Calculated properties

Formula & Functional & Result \\
\hline
IrF$_3$(10-11)/SrSe(100) junction & r2SCAN+rVV10 & work of separation per unit area 1.64 J m-2; smallest cross-interface atomic separation 2.31 Å; potential step due to the interface dipole 2.60 eV \\
ZrW$_2$(110)/TiRe(110) junction & r2SCAN+rVV10 & work of separation per unit area 5.17 J m-2; smallest cross-interface atomic separation 2.60 Å; contact potential difference -0.68 eV \\
Sr$_3$P$_2$O$_8$(01-12)/TaRuSb(110) junction & r2SCAN+rVV10 & work of separation per unit area 1.03 J m-2; smallest cross-interface atomic separation 2.03 Å; potential step due to the interface dipole -1.83 eV \\
ZnTe(111)B/CaCd$_2$As$_2$(0001) junction & r2SCAN+rVV10 & work of separation per unit area 0.89 J m-2; smallest cross-interface atomic separation 2.35 Å; potential step due to the interface dipole 0.49 eV \\